Simulation summary

YAu3Zn9 [C2/m] by r2SCAN => unscreened Drude plasma frequency ħω_p 5.17 eV, lowest of the three principal unscreened plasma energies 4.70 eV, lowest bulk plasmon energy 11.76 eV, plasmonic FOM (−Re ε/Im ε) at 633 nm 1.0, percentage of solar radiation absorbed by an opaque slab 27 %, T$_{lum}$ (film thickness 10 nm) 34 %
LaYAg$_2$Sb$_4$ [P4mm] by r2SCAN+rVV10 => optical absorption per unit volume of a small spherical particle in water between 400 and 700 nm 13 μm²/μm³, optical absorption per unit volume of a small spherical particle in water between 700 and 1350 nm 6.8 μm²/μm³